At the DFT (r2SCAN) level, a Zn atom (bonded to 4 O; 3.55 Å from the defect) at an O vacancy holding two H (charge 0; as two H on metals; the missing O was bonded to 2 Ga and 1 Zn; nearest metals Zn at 1.7 Å, Ga at 2.0 Å, Ga at 2.7 Å, Zn at 2.8 Å and Zn at 3.5 Å) in amorphous InGaZnO₄ with a low mass density of 5.24 g cm⁻³ (remark: such values missed their lab check; a learned potential made the glass; includes a lasting rearrangement of the glass) shows a quadrupole coupling C_Q of ⁶⁷Zn of -16.3 MHz and a field-gradient asymmetry η of 0.66.